{"formula": "pseudomorphic rhenium on a bare WC (0001) surface terminated by tungsten", "case": "2-monolayer film", "xc": "r2SCAN+rVV10", "work function [eV]": 4.84, "shortest distance from the first layer to substrate W [Å]": 2.86, "Bader charge per atom of the first layer [e]": -0.11, "magnitude of the top layer's Hirshfeld spin moment per atom [μB]": 0.00, "top layer's d-band centre relative to the Fermi level [eV]": -0.37}
{"formula": "an adlayer of NH2 on Al-terminated θ-CuAl2(001)", "case": "1.46 nm² cell", "xc": "rev-vdW-DF2", "remark": "the surface itself rearranges; may be far too high, as forms that rebuild the surface were set aside", "work function (13.0 per nm²) [eV]": 2.60, "mean Bader charge per adsorbate (13.0 per nm²) [e]": -0.85}
{"formula": "an adlayer of SiF on Mo(110)", "case": "1.12 nm² cell", "xc": "rev-vdW-DF2", "work function (0.9 per nm²) [eV]": 5.19, "mean Bader charge per adsorbate (0.9 per nm²) [e]": -0.34, "work function (3.6 per nm²) [eV]": 6.09, "mean Bader charge per adsorbate (3.6 per nm²) [e]": -0.30, "work function (7.1 per nm²) [eV]": 6.25, "mean Bader charge per adsorbate (7.1 per nm²) [e]": -0.17}
{"formula": "bare Cu(111)", "case": "inhibitor layer of FC6H4NH2 (bound by FC6H4NH2 → C6H5NF* + ½ H2), 1.48 nm² cell, 0.7 molecules per nm²", "xc": "r2SCAN+rVV10", "work function [eV]": 4.42}
{"formula": "TiSi2", "sg": "Fddd", "case": "free-standing 0.64 nm thick (001) film, with a the shortest axis and c the longest, 3 atomic layers, with 5.1 Cl atoms/nm² adsorbed in an ordered layer on the top face", "xc": "PBEsol on rescaled r2SCAN geometries", "remark": "this method missed its lab check on elements' work functions", "work function (mean of the top and bottom faces) [eV]": 4.73}
{"formula": "surface-bound CH₂CHCHCH₂ on the (111) facet of rhodium", "case": "1.01 nm² surface supercell", "xc": "rev-vdW-DF2", "work function (1.0 per nm²) [eV]": 4.62, "mean Bader charge per adsorbate (1.0 per nm²) [e]": -0.07, "work function (2.0 per nm²) [eV]": 4.11, "mean Bader charge per adsorbate (2.0 per nm²) [e]": -0.14, "work function (3.0 per nm²) [eV]": 4.08, "mean Bader charge per adsorbate (3.0 per nm²) [e]": -0.27}
{"formula": "pseudomorphic Fe on Pd(100)", "case": "3 monolayers", "xc": "r2SCAN+rVV10", "remark": "the slab's magnetism may be an artefact", "work function [eV]": 3.96, "shortest distance from the first layer to substrate Pd [Å]": 2.58, "Bader charge per atom of the first layer [e]": 0.35, "magnitude of the top layer's Hirshfeld spin moment per atom [μB]": 3.20, "top layer's d-band centre relative to the Fermi level [eV]": -1.54}
{"formula": "pseudomorphic Zn on clean TiN(100)", "case": "3-monolayer film", "xc": "r2SCAN+rVV10", "work function [eV]": 4.38, "shortest distance from the first layer to substrate N [Å]": 2.09, "Bader charge per atom of the first layer [e]": 0.09, "magnitude of the top layer's Hirshfeld spin moment per atom [μB]": 0.00}